1. NaAlSeS (space group I2$_{1}$2$_{1}$2$_{1}$, orthorhombic): r2SCAN shifted to the HSE06 gap refractive index n along [100] at λ = 589 nm 2.13, RI at 589 nm (along b) 2.15, refractive index along the c axis at 589 nm 2.11
2. Fe$_{2}$V(PO$_{4}$)$_{3}$ (space group C2/c, monoclinic): r2SCAN+U shifted to the HSE06 gap refractive index at 589 nm for light polarized nearly perpendicular to the ab plane 1.82, RI at 589 nm (along b) 1.84, n(589 nm) at 4° from the a axis 1.87